Computed values

Within the study of doping limits (r²SCAN+rVV10, against HSE06's band edges), orthorhombic HfBaTe3 (Pnma) is found to have a p-type pinning energy relative to the VBM of -0.85 eV and an n-type dopability limit below the conduction-band minimum (CBM) of -0.78 eV. Within r2SCAN meta-GGA, Sc5Th2Zr3C2N8 (Cm) is found to have a ΔHf of -1.75 eV atom⁻¹. triclinic Y3SrSi4 (P-1) was studied in r²SCAN+rVV10, where its ΔHf equals -0.77 eV atom⁻¹. hexagonal TcTiGe (P-62m) was studied in r2SCAN meta-GGA, where its volume equals 14.9 Å^3/atom. K3SbS4 (Cmc21) was studied in the study of doping limits (r²SCAN+rVV10, against HSE06's band edges), where its n-type dopability limit below the conduction-band minimum (CBM) equals 0.50 eV. Within r²SCAN+rVV10, monoclinic CrTl3Se3 (P21/m) is found to have a B0 of 30 GPa. Within r2SCAN meta-GGA, monoclinic Al4MgAs4Te (P21) is found to have a net magnetic moment μ of 0.00 Bohr magnetons per atom. monoclinic SbO2F (C2/c) was studied in HSE06 hybrid DFT, where its calculated E_gap equals 3.34 eV. Hf2Zn2N (P-1) was studied in r2SCAN meta-GGA, where its ΔHf equals -0.79 eV atom⁻¹. trigonal Al2GeS4 (0001) (P-3m1) was studied in HSE06, as a correction to r²SCAN+rVV10, where its HSE06 ionisation potential (IP) equals 4.94 eV and its electron affinity χ calculated with HSE06 equals 3.01 eV. monoclinic MoNaO3F (P21/m) was studied in r2SCAN meta-GGA, where its B0 equals 51 GPa. Within r2SCAN meta-GGA, Ti2NCl2 MXene is found to have a ΔHf of -1.89 eV atom⁻¹.